DFT results

With LAK, we obtain for oldhamite (CaS) a calculated E_g (direct) of 3.915 eV. Experimentally, it has a smallest direct gap of 5.34 eV (NaCl type, single crystal, 2 K, direct gap at X point).

Calculations on the iron nickel boride Fe₃NiB₄ [Imm2] with r2SCAN (remark: doubtful) yield an atomic volume of 8.0 Å³ per atom.